DFT results

HSE06 (relaxed in HSE06) predicts that the O-site N dopant in a-InGaZnO4 (270 K/ps quench) (where the removed O had bonds to Ga (1.87 Å), Zn (2.03 and 2.05 Å) and In (2.26 Å)) (remark: a learned potential made the glass; not checked against measurements, and a related check on crystals missed; one site in one model) has a (+/0) thermodynamic transition level below the conduction band edge of 0.62 eV, a (0/-) thermodynamic transition level below the conduction band edge of 1.62 eV, a (+/-) thermodynamic transition level above the valence band edge of 1.43 eV, a (+/0) thermodynamic transition level above the valence band edge of 1.93 eV and a (0/-) thermodynamic transition level above the valence band edge of 0.93 eV.
HSE predicts that a molybdenum atom occupying a titanium lattice site (Mo_{Ti}) in ordered PbZr0.5Ti0.5O3 (space group No. 160) has a 0–0 transition energy for hole capture starting from charge state +1 of 2.13 eV, a lattice relaxation energy for hole capture by the +1 charge state of 0.95 eV, a mean phonon energy ħω for hole capture at q = +1 of 78 meV, a classical barrier for nonradiative hole capture in charge state +1 of 0.36 eV, a peak emission energy Eem for hole capture at charge +1 (if radiative) of 1.18 eV and a photoluminescence linewidth at room temperature for recombination of a valence-band hole with the defect in charge state +1 of 0.67 eV.
r²SCAN gives an extra Ga atom in organosilicate glass (SiCOH) with one methyl group to each Si (charge 0, mean over cells' lowest sites) (remark: not checked against measurements; the glass is a bond-switching model) a solution energy referenced to bulk Ga of 2.55 eV and an incorporation energy relative to an isolated Ga atom of -0.29 eV.
r²SCAN with half a core hole predicts that an O atom (neighbours Ga at 1.88 Å (which has 4 O), Ga at 1.91 Å (4 O), Ga at 2.10 Å (5 O), Zn at 2.13 Å (5 O)) in a-InGaZnO (In:Ga:Zn = 1:3:2) (quenched sample no. 4, free of defects, convolved with a 1 eV broadening function, energies calibrated on the observed peak of ZnO) (remark: not checked against measurements; a learned potential made the glass) has an O K-edge XANES peak height (absolute cross section, peak 1 of 2) of 1.17 Mb and a cross section at the 2nd of 2 maxima in the O K-edge NEXAFS of 1.41 Mb.